Calculated properties

compound	space group	system	theory	result
FeCoSb4	P2/m	(110) surface, 5.6 Å film	PET-OMat-S (machine-learned potential)	specific surface energy 0.45 J/m2
Mg2HgZnSe4	I-42m	(100) surface, 11.9 Å film	DFT-HSE06	computed minimum direct band gap 2.273 eV
ZrSHCl	R3m	neutral Cl monovacancy, 28-atom cell, from the pure elements	rev-vdW-DF2	E_f 3.78 eV
NaHS(11-20) surface	R3m	19.9 Å film	DFT-PBEsol	conduction band minimum below the vacuum level 2.30 eV